Simulation summary

Compound, Case, Method, Remark, Result
α-cristobalite SiO2(101) terminated by 4.9 non-geminal single silanol groups per nm², "reaction O-Sn(NMe2)3* + NH2 → O-Sn(NMe2)2(NMeCH2)* + NH3 (hydrogen abstraction by a radical; following O-H* + Sn(NMe2)4 → O-Sn(NMe2)3* + HNMe2; the grafted Sn is bonded to one O of the surface), 1.63 nm² cell", ωB97M-V//r2SCAN+rVV10, not checked against measurements, "precursor-state adsorption energy before reaction (negative = bound) -0.01 eV; energy of reaction between isolated reactants and isolated products -0.81 eV; energy of the adsorbed products relative to the separated reactants, before desorption -1.37 eV; energy needed to release the adsorbed product into the gas phase 0.56 eV"
otherwise H-covered Si(001)-2×1, "reaction AsH3(g) → AsH2* + H* (dissociative adsorption) at the two atoms of one dimer (bare Si and bare Si), 2.36 nm² cell", HSE06-D3(BJ)//r2SCAN+rVV10 with a ωB97M-V cluster correction, not checked against measurements, precursor-state adsorption energy before reaction (negative = bound) -0.89 eV; reaction energy relative to the separated reactants -2.71 eV
otherwise H-terminated Si(110), "reaction GeH4(g) → GeH3* + H* (dissociative adsorption) at two bonded surface atoms (bare Ge and bare Ge), 1.25 nm² cell", rev-vdW-DF2//r2SCAN+rVV10, not checked against measurements, precursor-state adsorption energy before reaction (negative = bound) -0.30 eV; reaction energy relative to the separated reactants -1.55 eV